First-principles data

Zr-doped SrTiO3 perovskite (1 Zr replacing Ti per 8 f.u.), fully optimized at 0 GPa
functional: HSE06 on r2SCAN+rVV10 geometries
remark: not checked against measurements
formation energy relative to 0.875 perovskite SrTiO3 + 0.125 perovskite SrZrO3: 41.7 meV per formula unit